Simulation summary

DFT (PBE) run on sulvanite Cu3NbSe4 finished: relative permittivity εr (electronic contribution, averaged over directions) = 7.320, polarization-averaged long-wavelength refractive index = 2.705, birefringence (ne − no) = 0.000
DFT (PBEsol) run on SnGeO4 (space group Pmn21), neutral tin vacancy (V_Sn), supercell of 24 atoms finished: average displacement of first-nearest-neighbor atoms away from the defect site = 0.035 Å, largest host-atom relaxation distance = 0.335 Å
GFN1-xTB (tight binding) run on Ga2PAs (space group Pmc21) finished: volume = 23.2 A^3/atom
DFT (PBEsol) run on CaIn2P2(11-20) slab (space group P63/mmc), 8.0 Å thin film finished: valence band maximum below the vacuum level = 3.95 eV